KBaBi₂O₆ (space group #121) by r2SCAN, from the Fermi surface → ⟨ħω_p⟩ 3.85 eV
Ni₂ZnAl (space group #225) by r2SCAN, from the Fermi surface → ⟨ħω_p⟩ 7.16 eV
Zr₅Ni₄Al (space group #83) by r2SCAN, from the Fermi surface → ⟨ħω_p⟩ 2.65 eV
Sc5SbSe4 (space group Immm) by r2SCAN, from the Fermi surface → ⟨ħω_p⟩ 4.59 eV
SrNiSn (space group #62) by r2SCAN, from the Fermi surface → ⟨ħω_p⟩ 3.17 eV
W₃Sn (space group #223) by r2SCAN, from the Fermi surface → ⟨ħω_p⟩ 5.45 eV
ψ-Au₃In₂ by r2SCAN, from the Fermi surface → ⟨ħω_p⟩ 6.88 eV
TaIr₄Al₃ (space group #123) by r2SCAN, from the Fermi surface → ⟨ħω_p⟩ 4.83 eV
Sc₃TaN₄ (space group #65) by r2SCAN, from the Fermi surface → ⟨ħω_p⟩ 5.52 eV
Ti₂NbO₆ (space group #136) by r2SCAN+rVV10, from the Fermi surface → ⟨ħω_p⟩ 2.63 eV
GdMnSi (space group P4/nmm) by r2SCAN+rVV10, from the Fermi surface → ⟨ħω_p⟩ 1.51 eV
Hf₃TiC₄ (space group #221) by r2SCAN, from the Fermi surface → ⟨ħω_p⟩ 3.37 eV